DFT results

Crystal & Symmetry & Functional & Remark & Formation energy [eV/atom] \\
\hline
Y4Hf3 & I4/mmm & r²SCAN & - & 0.15 \\
TaAuGa2 & P4/mmm & TM & - & -0.22 \\
Sc4SiPS2 & #67 & BEEF-vdW & doubtful: it includes the strain energy of another functional's geometry & -1.53 \\
K3RbCl8F4 & I4/mmm & LAK & doubtful: it includes the strain energy of another functional's geometry & -1.61 \\